According to LAK on r2SCAN geometries, a Ga atom (bonded to 5 O; 2.91 Å from the defect) at an O vacancy with one H 2.9 Å away (charge -1; as H on metal; the missing O was bonded to 3 Ga; the metals nearest to the vacant site are Ga at 1.3 Å, Ga at 1.6 Å, Ga at 2.6 Å, Ga at 3.5 Å and Ga at 3.5 Å) in amorphous Ga$_2$O$_3$ (a-Ga$_2$O$_3$) (remark: such values missed their lab check; a learned potential made the glass; metals trap two of the electrons) has a ⁷¹Ga quadrupolar coupling constant C_Q of 19.9 MHz. At the rev-vdW-DF2 level, SiH$_3$N(CH$_3$)$_2$* on Si-terminated TaSi$_2$(10$\bar{1}$2) precovered by CH$_3$O* at 7.9 nm⁻² (simulation cell of 1.53 nm² in the surface plane) (remark: the surface itself rearranges; the layer rearranges into a lower form than its reference; an adsorbed state may be short-lived; it may split as it lands; the layer has a lower arrangement that the search missed; the search may have missed a lower arrangement of the layer; may include a further rebuilding of the surface) shows a C–N bond length in the adsorbate of 1.46 Å, a N–Si bond length in the adsorbate of 1.74 Å and a longest silicon-hydrogen bond length in the adsorbate of 1.50 Å. At the LAK on r2SCAN geometries level, an O atom (bonded to 2 In and 2 Ga; 3.65 Å from the defect) at interstitial H (charge -1; as a hydroxyl; nearest metals Ga at 2.3 Å, Ga at 2.4 Å, In at 2.6 Å, In at 2.8 Å and Ga at 3.0 Å) in In-Ga-O in the amorphous phase (In:Ga at. ratio 2:1) (remark: such values missed their lab check; a learned potential made the glass; it may ionize in a larger cell; metals trap two of the electrons, and in HSE06 such forms are almost never as stable as charge +1; includes a lasting rearrangement of the glass) shows a nuclear quadrupole coupling constant C_Q of ¹⁷O of -2.71 MHz. According to HSE06, dangling bond on a germanium atom with two Ge and one O nearest neighbors, in the vicinity of the SiO$_2$/Ge(001) interface (0.6 Å into the Ge from interface 1, total charge 0, reaction: Ge• + HCl → Ge-Cl + H) (remark: one path at one site in one model; the released atom ends up bonded, not free; an end point may not be fully relaxed; may include a change elsewhere in the stack; the path dips below its start; not checked against measurements) has an E$_{IS}$ relative to neutral DB + HCl(g) of 0.72 eV. At the PBE0-D3(BJ)/SMD//B3LYP-D4 level, the Ge-Ge bond-breaking attack of NH$_2$O⁻(aq) on the GeH(GeH$_3$)(OH)-GeH$_3$ cluster model of germanium (3 additional explicit H₂O, etchant at 1 mol L⁻¹, associative reaction path) (remark: this method missed its lab check) shows a relative Gibbs energy of the pre-reactive complex (25 °C, separated reactants as zero) of 1.0 kJ/mol, a free energy of intermediate 1 (adduct) at 25 °C with respect to the separated reactants of 13.0 kJ/mol, a free energy of intermediate 2, with the bond cleaved and a new group on the centre, relative to the isolated reactants at 25 °C of 54.2 kJ/mol, a TS3 free energy referenced to the free reactants (H transfer, 25 °C) of 73.5 kJ/mol and a relative free energy of the product complex (PC) at 25 °C, with the sum of the isolated reactants set to zero of 21.6 kJ/mol. According to RPBE on r2SCAN geometries, Au$_\text{Ta}$ in hexagonal TaN (P$\bar{6}$2m, No. 189) (most favorable crystallographically distinct site, rich conditions limited only by the pure elements or spontaneous vacancies, no other intermetallics or compounds included) (remark: not checked against measurements; may not be converged with the cell's size) has a dissolution energy of Au from bulk Au (Ta-rich) of 4.82 eV and a dissolution energy of Au from bulk Au (N-rich) of 2.85 eV. At the DD-PBE0 on HSE06 geometries level, B on Ga's site next to Sc on Ga's site in wurtzite GaN (P63mc) (charge +1, spin 1/2, about Cs symmetry, nucleus: B with 3 N at 1.49 to 1.53 Å, part of the defect, 2.82 Å from the atom with the most spin) shows a ¹¹B Fermi contact term A$_{iso}$ of -0.11 MHz, a ¹¹B anisotropic hyperfine constant b (A∥ = a + 2b) of 0.61 MHz, an e²qQ/h for ¹¹B of 3.53 MHz and a net spin within the atom's Voronoi cell of -0.001 electrons. At the r2SCAN on HSE06 geometries level, Tc$_\text{Si}$ in β-Si$_3$N$_4$ (P6$_3$/m, No. 176) (charge -2, spin 1/2, about C1 symmetry, nucleus: Si with 4 N at 1.65 to 1.77 Å, 3.06 Å from the atom with the most spin) shows a net spin within the atom's Voronoi cell of 0.015 electrons.